Simulation summary

Formula & Theory & E$_f$ [eV atom⁻¹] & measured \\
\hline
gahnite (ZnAl$_2$O$_4$) & HSE06+D3 & -2.8 & formation enthalpy -2071 kJ/mol (298 K) \\
orthorhombic perovskite SmScO$_3$ & r²SCAN & -3.8 & - \\